Computed values

Q: What does LDA give for rutile TiO2 (space group P42/mnm) (+2% uniaxial strain along [001])?
A: The calculated lowest direct band-gap energy E_dir is 1.736 eV.
As measured, unstrained TiO2 (rutile, P42/mnm) has a smallest direct gap of 3.2 eV.

Q: What does GFN1-xTB (tight binding) give for ordered MoSe0.25S1.75 (space group Cm, monoclinic) (remark: doubtful: it relaxed to a cell whose proportions differ from the given one's by over 8%)?
A: The calculated lowest direct band-gap energy E_dir is 1.109 eV.

Task: estimate the HSEsol result for MgCuP (space group Pnma, orthorhombic) (shear strain of +5.4% between the [001] and [010] directions).
Answer: calculated lowest direct band-gap energy E_dir 1.352 eV

Q: What does PBEsol give for Ga2AlP3 (space group P3m1, trigonal) (-2% [0001] uniaxial strain)?
A: The calculated lowest direct band-gap energy E_dir is 1.648 eV.